DFT results

crystal, space group, functional, result
Zr2BeSi, "P21/m, monoclinic", r²SCAN, volume 17.1 Å3/atom
Au2TlBi2, "I4/mmm, tetragonal", r²SCAN, net spin moment 0.00 Bohr magnetons per atom
Sc2Nb3Ge3, "Amm2, orthorhombic", r2SCAN+rVV10, density 6.83 g/cc; energy above the convex hull of competing phases 15 meV/atom; cohesive energy of the solid 5.84 eV per atom; total DOS at the Fermi energy 0.44 per eV per atom
(100)-oriented CaYAlO4 surface, "I4mm, tetragonal", "HSE06, as a correction to r2SCAN+rVV10", ionization potential from the HSE06 hybrid functional 5.70 eV; hybrid-functional (HSE06) electron affinity at the most stable facet 0.57 eV